missing O atom with N added, near the boundary of amorphous Al2O3 on amorphous InGaZnO4, 5.1 Å into the a-Al2O3 from interface 2 by HISS (remark: one site in one model; includes a wider rearrangement of the stack; a lower structure may be missing; the defect moves or rebonds away from this site; an unsure charge correction; not checked against measurements) -> binding energy (positive if bound) relative to a free N atom (Fermi level at the VBM of amorphous InGaZnO4) 8.94 eV
O vacancy with added N near the Al2O3/Al0.25Ga0.75N(0001) interface, amorphous Al2O3 on Al0.25Ga0.75N(000-1) (N face), interface no. 2, 1.1 Å from the interface into the Al2O3 by HISS (remark: one site in one model; the defect moves or rebonds away from this site; not checked against measurements) -> binding energy (positive if bound) relative to a free N atom (charge +1 before and after) 5.39 eV, binding energy (positive if bound) relative to a free N atom (charge 0 before and after) 6.11 eV, binding energy (positive if bound) relative to a free N atom (charge -1 before and after) 8.01 eV, binding energy (positive if bound) relative to a free N atom (Fermi level at mid-gap of Al0.25Ga0.75N) 6.11 eV, binding energy (positive if bound) relative to a free N atom (Fermi level at the CBM of Al0.25Ga0.75N) 8.01 eV
V_O + N near the interface of o-Hf0.5Zr0.5O2(100) on amorphous SiO2, 0.7 Å beyond interface 1, inside orthorhombic Hf0.5Zr0.5O2 by HISS (remark: one site in one model; a lower state of another sort isn't counted; the defect moves or rebonds away from this site; includes a wider rearrangement of the stack; its depth differs with its charge; not checked against measurements) -> binding energy (positive if bound) relative to a free N atom (Fermi level at the VBM of orthorhombic Hf0.5Zr0.5O2) 9.70 eV
near-interfacial V_O defect with one N atom added, a-SiO2 on a-InGaZnO4, model #2, 1.2 Å into the a-InGaZnO4 from interface 1 by HISS (remark: one site in one model; the defect moves or rebonds away from this site; a nearby site is lower; a lower state of another sort isn't counted; a lower structure may be missing; an unsure charge correction; its depth differs with its charge; not checked against measurements) -> binding energy (positive if bound) relative to a free N atom (Fermi level at mid-gap of amorphous InGaZnO4) 3.38 eV
missing O atom with N added, near the boundary of amorphous La2O3 on amorphous SiO2, 0.5 Å into the a-La2O3 from interface 1 by HISS (remark: one site in one model; not checked against measurements) -> binding energy (positive if bound) relative to a free N atom (charge +1 before and after) 5.02 eV, binding energy (positive if bound) relative to a free N atom (charge 0 before and after) 4.96 eV, binding energy (positive if bound) relative to a free N atom (Fermi level at mid-gap of amorphous La2O3) 5.38 eV, binding energy (positive if bound) relative to a free N atom (Fermi level at the CBM of amorphous La2O3) 8.06 eV
missing O atom with N added, near the boundary of amorphous Al2O3 on amorphous InGa3Zn2O8, 1.1 Å into the a-InGa3Zn2O8 from interface 1 by r²SCAN (remark: one site in one model; a lower structure may be missing; the passivant doesn't stay bonded at the defect; includes a wider rearrangement of the stack; an unsure charge correction; not checked against measurements) -> binding energy (positive if bound) relative to a free N atom (Fermi level at the VBM of amorphous InGa3Zn2O8) 4.69 eV